First-principles data

Fe4O3S3 in No. 155; PBEsol (remark: not the ground state; doubtful: it includes the strain energy of another functional's geometry); ΔEf -0.70 eV per atom